Simulation summary

With GFN1-xTB (tight binding), we obtain for Al$_{3}$InP$_{4}$ (space group P$\bar{4}$3m) an energy of mixing ΔE$_{mix}$ (reference states: InP and AlP, both in space group F$\bar{4}$3m) of -132.3 meV per atom.
Calculations on AlIn$_{3}$P$_{4}$ (space group P$\bar{4}$3m) with PBE yield an energy of mixing ΔE$_{mix}$ (reference states: InP and AlP, both in space group F$\bar{4}$3m) of 10.74 meV per atom.